{"formula": "monoclinic HfO2", "sg": "P21/c", "case": "Ba on Hf's site next to Zr on Hf's site, charge -1, spin 1/2, about C1 symmetry, nucleus: Ba with 8 O at 2.38 to 3.28 Å, part of the defect, 4.43 Å from the atom with the most spin", "xc": "DD-PBE0 on HSE06 geometries", "remark": "this charge is never the stable one; the isotropic part lacks core polarization", "isotropic ¹³⁷Ba hyperfine coupling a [MHz]": 88.5, "axial ¹³⁷Ba hyperfine coupling b (A∥ = a + 2b) [MHz]": 28.8}